- Ge(111):H (1 H per top Ge), etch step (*Ge)3GeH + H2O(g) → (*Ge)2GeH(OH) + *GeH (H2O breaking the Ge-Ge back bond), cell area 1.25 nm²: transition-state theory on rev-vdW-DF2//r²SCAN+rVV10 (remark: r2SCAN+rVV10 missed its lab check on barriers) log₁₀[r(1 Torr, 25 °C)/s⁻¹] for reaction from the gas phase (r per free site) -26.8, log₁₀[r(1 Torr, 250 °C)/s⁻¹] for reaction from the gas phase (r per free site) -14.2, log₁₀[r(1 Torr, 600 °C)/s⁻¹] for reaction from the gas phase (r per free site) -7.4, log10 of the elementary-step rate constant in s⁻¹ from the adsorbed state at T = 25 °C -20.5
- Si(100)-(2×1) fully terminated by H–Si–Si–OH dimers, all oriented the same way along the row, reaction O-H* + SiCl4 → O-SiCl3* + HCl (first ligand exchange), cell area 1.18 nm²: transition-state theory on rev-vdW-DF2//r²SCAN+rVV10 (remark: r2SCAN+rVV10 missed its lab check on barriers) log10 of the pseudo-first-order rate constant (s⁻¹) for reaction of a free site with the gas at 1 Torr and 100 °C -2.1, log10 of the pseudo-first-order rate constant (s⁻¹) for reaction of a free site with the gas at 1 Torr and 200 °C -1.5, log10 of the pseudo-first-order rate constant (s⁻¹) for reaction of a free site with the gas at 1 Torr and 300 °C -1.1, log10 of the pseudo-first-order rate constant (s⁻¹) for reaction of a free site with the gas at 1 Torr and 400 °C -0.8, log10 surface reaction rate constant (s⁻¹, from the adsorbed state, 100 °C) 5.2, log10 surface reaction rate constant (s⁻¹, from the adsorbed state, 200 °C) 6.5
- Si0.5Ge0.5(100)-(2×1) with one Cl per dimer atom, etch step (*Ge)(*GeCl)(*Si)SiCl + HCl(g) → (*Ge)(*GeCl)SiCl2 + *SiH (HCl breaking the Si-Si back bond), 1.22 nm² supercell: transition-state theory on RPBE//r²SCAN+rVV10 (remark: r2SCAN+rVV10 missed its lab check on barriers; one random arrangement of the alloy) log10 of the rate of passing over the activation barrier in s⁻¹ per available site, gas reactant at 1 Torr, 25 °C -34.8, log10 of the rate of passing over the activation barrier in s⁻¹ per available site, gas reactant at 1 Torr, 250 °C -18.6, log10 of the rate of passing over the activation barrier in s⁻¹ per available site, gas reactant at 1 Torr, 600 °C -9.9
- H/AlN(000-1), reaction In(CH3)3(g) + H* → In(CH3)2* + CH4(g) (exchange with a surface group; the molecule's C atom bonds to the surface group's H atom, and the rest of the molecule stays on the surface) at a surface N atom, three-quarters of the surface atoms H-terminated, A = 1.00 nm² per cell: transition-state theory on r²SCAN+rVV10 (remark: not checked against measurements) log10 of the gas-surface reaction rate in s⁻¹ per free site at a reactant gas pressure of 1 Torr and 1100 °C 1.9, log10 of the gas-surface reaction rate in s⁻¹ per free site at a reactant gas pressure of 1 Torr and 1350 °C 1.7, log10 of the gas-surface reaction rate in s⁻¹ per free site at a reactant gas pressure of 1 Torr and 1600 °C 1.6, log10 k_ads→TS (k in s⁻¹) at 1100 °C 9.4, log10 k_ads→TS (k in s⁻¹) at 1350 °C 10.1, log10 k_ads→TS (k in s⁻¹) at 1600 °C 10.6
- (0001) face of beta-Si3N4 carrying 6.0 NH2 and 6.0 NH groups per square nanometer, etch step (*N)2(*NH)SiH + H2O(g) → (*N)2SiH(OH)···*NH2 (H2O adding across the Si-N back bond (to *NH)), cell area 1.50 nm²: transition-state theory on r²SCAN+rVV10 (remark: this method missed its lab check on barriers) log₁₀[r(1 Torr, 25 °C)/s⁻¹] for reaction from the gas phase (r per free site) -16.3, log₁₀[r(1 Torr, 250 °C)/s⁻¹] for reaction from the gas phase (r per free site) -8.5, log₁₀[r(1 Torr, 600 °C)/s⁻¹] for reaction from the gas phase (r per free site) -4.3, log10 of the elementary-step rate constant in s⁻¹ from the adsorbed state at T = 25 °C -12.9, log10 of the elementary-step rate constant in s⁻¹ from the adsorbed state at T = 250 °C -2.4, log10 of the elementary-step rate constant in s⁻¹ from the adsorbed state at T = 600 °C 3.2
- amorphous SiO2 with 4.1 F/nm², ligand transfer F* + SiCl2(CH3)2 → Cl* + SiFCl(CH3)2, which hands Cl to a top Si atom (originally bonded to 3 O and 1 F), 1.45 nm² supercell: transition-state theory on RPBE//r²SCAN+rVV10 (remark: r2SCAN+rVV10 missed its lab check on barriers; one patch of a glass that a learned potential made) log10 of the rate of passing over the activation barrier in s⁻¹ per available site, gas reactant at 1 Torr, 150 °C -27.7, log10 of the rate of passing over the activation barrier in s⁻¹ per available site, gas reactant at 1 Torr, 250 °C -22.4, log10 of the rate of passing over the activation barrier in s⁻¹ per available site, gas reactant at 1 Torr, 350 °C -18.7
- amorphous AlF3 model, ligand transfer F* + SiCl2(CH3)2 → Cl* + SiFCl(CH3)2, which hands Cl to a top Al atom (originally bonded to 5 F), 1.39 nm² supercell: transition-state theory on rev-vdW-DF2//r²SCAN+rVV10 (remark: r2SCAN+rVV10 missed its lab check on barriers; a higher saddle may lie on the way; one site of one small amorphous model; the barrier may be largely the molecule's release from another site) log10 of the rate of passing over the activation barrier in s⁻¹ per available site, gas reactant at 1 Torr, 150 °C -4.6, log10 of the rate of passing over the activation barrier in s⁻¹ per available site, gas reactant at 1 Torr, 250 °C -3.7, log10 of the rate of passing over the activation barrier in s⁻¹ per available site, gas reactant at 1 Torr, 350 °C -3.1, log10 k_ads→TS (s⁻¹) at 150 °C, adsorbed state as reactant -3.3, log10 k_ads→TS (s⁻¹) at 250 °C, adsorbed state as reactant -0.4, log10 k_ads→TS (s⁻¹) at 350 °C, adsorbed state as reactant 1.6
- clean Si(001)-2×1 with a single P atom at the nearest non-bonded equivalent surface site, reaction AsH3(g) → AsH2* + H* (dissociative adsorption) at the two atoms of one dimer (bare Si and bare Si), 2.36 nm² supercell: transition-state theory on HSE06-D3(BJ)//r²SCAN+rVV10 (remark: r2SCAN+rVV10 missed its lab check on barriers) log10 of the gas-surface reaction rate in s⁻¹ per free site at a reactant gas pressure of 1 Torr and 1000 °C 4.4
- otherwise H-terminated Ge(001)-(2×1), reaction SiH2Cl2(g) → SiH2Cl* + Cl* (dissociative adsorption; SiH2Cl goes to the Ge atom and Cl to the Sn atom) at the two atoms of one dimer (bare Ge and bare Sn), 2.56 nm² supercell: transition-state theory on HSE06-D3(BJ)//r²SCAN+rVV10 (remark: r2SCAN+rVV10 missed its lab check on barriers; a barrierless path may exist) log10 of the gas-surface reaction rate in s⁻¹ per free site at a reactant gas pressure of 1 Torr and 300 °C 0.5, log10 of the gas-surface reaction rate in s⁻¹ per free site at a reactant gas pressure of 1 Torr and 400 °C 0.6, log10 of the gas-surface reaction rate in s⁻¹ per free site at a reactant gas pressure of 1 Torr and 500 °C 0.8, log10 k_ads→TS (k in s⁻¹) at 300 °C 6.5, log10 k_ads→TS (k in s⁻¹) at 400 °C 7.4, log10 k_ads→TS (k in s⁻¹) at 500 °C 8.0